Calculated properties

Within DFT (PBEsol), molybdenum monoboride (MoB) (I4₁/amd, no. 141) is found to have a clean-limit coherence length of 1331 nm, an electron–phonon coupling constant times mean square phonon energy of 634 meV², an intrinsic London penetration depth of 42 nm and a logarithmic average phonon frequency ω_log of 31.9 meV.
CsF₄SeTa (P4/m, no. 83) was studied in r2SCAN+rVV10, where its crystallographic density D_x equals 5.26 g cm⁻³ and its cohesive energy E_c equals 5.09 eV/atom.
Within PBEsol, quasi-harmonic to first order, AuLi₆Zn (Pm-3, no. 200) is found to have an average linear thermal expansion coefficient at room temperature (PBEsol) of 36.5 ppm/°C, a Grüneisen γ (PBEsol, 300 K) of 1.31 and a thermal pressure coefficient αK_T at room temperature (PBEsol) of 3.07 MPa/K.
MgPtSn (F-43m, no. 216) (species: O2) was studied in r2SCAN meta-GGA, where its exothermicity of the O₂ uptake reaction equals 9.93 eV per molecule and its first-step O₂ uptake by mass equals 4.7 %.
Within r2SCAN, of the electrons alone, at long wavelengths, LaO₁₂Sb₅ (R-3m, no. 166) is found to have an index of refraction of 2.023 and an optical birefringence of 0.029.
Hg3CdAs2I2 (Pmc21) was studied in r2SCAN+rVV10, where its electron density-of-states effective mass equals 0.18 m₀, its electron effective mass in the lightest direction equals 0.08 m₀, its electron effective mass in the heaviest direction equals 0.29 m₀, its energy separation to the next conduction band at the CBM equals 1.05 eV, its hole density-of-states effective mass equals 2.68 m₀ and its lowest hole effective mass in any crystal direction equals 0.24 m₀.
LiGaO2 (Pna21) was studied in r2SCAN meta-GGA, where its ΔH_f equals -2.2 eV/atom.
Within r2SCAN, harmonic, B₂NiW (Pmma, no. 51) is found to have a ratio of the frequencies just above and just below the lowest phonon gap in r2SCAN (1 for a gapless spectrum) of 1.33, a highest lattice vibrational frequency from the r2SCAN meta-GGA of 795 1/cm, a frequency of the lowest-lying optic mode at the Brillouin-zone centre (r²SCAN, imaginary taken as negative) of 138 1/cm, a mean vibration frequency of nickel atoms with the r²SCAN meta-GGA of 197 1/cm, an RMS displacement of Ni along one axis at 298 K (r2SCAN) of 0.066 Å and an RMS displacement of Ni along one axis at 0 K (r2SCAN) of 0.0398 Å.
Within r2SCAN meta-GGA, yttrium oxytelluride (Y₂O₂Te) (I4/mmm, no. 139) is found to have a crystallographic density D_x of 5.83 g cm⁻³, a decomposition energy (negative if stable) of -105 meV atom⁻¹ and a cohesive energy E_c of 6.48 eV/atom.
CaF₆HgPb (P3m1, no. 156) was studied in r2SCAN meta-GGA, where its static dielectric constant equals 14.
Within HSE06+D3, Hg₂PbS₂Se (C2, no. 5) is found to have a calculated smallest direct band-gap energy E_g,dir of 1.81 eV, a crystallographic density D_x of 8.42 g cm⁻³ and a decomposition energy (negative if stable) of 27 meV atom⁻¹.
Within r2SCAN+rVV10, BCY (C2/m, no. 12) is found to have a calculated energy band gap of 0.0 eV.
AgSbSr (P6₃/mmc, no. 194) was studied in r2SCAN+rVV10, where its ΔH_f equals -0.9 eV/atom.
Cs₂STe₂Zr (Cmc2₁, no. 36) was studied in r2SCAN+rVV10, where its ΔH_f equals -1.4 eV/atom.
Within r2SCAN meta-GGA, Na2PbCl6 (P312) is found to have a ΔH_f of -1.4 eV/atom.
Within anisotropic Eliashberg theory in r2SCAN, hexagonal antiperovskite Ba₃NNa is found to have a superconducting transition temperature from anisotropic Eliashberg theory with the r2SCAN functional of 0.0 K.